| Crystal | Symmetry | System | Functional | Substitution energy E_sub [eV] |
|---|---|---|---|---|
| AlTaTiW | F-43m | substitutional Sc impurity at the Ti site (Sc_{Ti}), substituted fraction x = 1/8 | r2SCAN meta-GGA | 0.33 |
| AuCu4In | F-43m | substitutional Pb impurity at the In site (Pb_{In}), substituted fraction x = 1/4 | PET-OMAD-S (machine-learned potential) | 0.73 |
| SnGe3 | P-1 | In substituting for Sn (next to 2 Ge and 2 Sn), 1 in 8 | GGA-PBEsol | 0.16 |
| Co3FeSi4Y2 | P-4m2 | substitutional Rh impurity at the Co site (Rh_{Co}) (site 2 of 3), substituted fraction x = 1/12 | SevenNet-l3i5 (machine-learned potential) | -0.58 |